Crystal	Space group	Method	Result
sodium copper arsenide Na3CuAs3	C2/m, monoclinic	r2SCAN meta-GGA	imaginary dielectric function ε2 (interband only) at 3 eV 9.3; imaginary dielectric function ε2 (interband only) at 5 eV 8.8
intermetallic Sc2ZrAu3	P2/m, monoclinic	r2SCAN meta-GGA	density of states at the Fermi level 0.72 per eV per atom